Computed values

scalar-relativistic r2SCAN predicts that the Y–Cs pair (neutral atoms, isolated) (head-on impact, CM-frame energies, lowest electronic state obtained) (remark: not checked against measurements) has a minimum interatomic separation R_min in a collision at 1000 eV of 0.707 Å and a minimum interatomic separation R_min in a collision at 3000 eV of 0.502 Å.
PBEsol ΔSCF on r2SCAN+rVV10 geometries gives an F atom (bonded to W; one of 6 alike) of intact adsorbed WF6 on β-Si3N4(0001) with 6.0 NH2 and 6.0 NH per nm² (coverage 0.67 per nm²) (remark: not checked against measurements; less sure, as electrons probably drifted into a level that the hole pulls down) a ΔBE(F 1s) vs. F bonded to W in WF6(g) of -3.76 eV.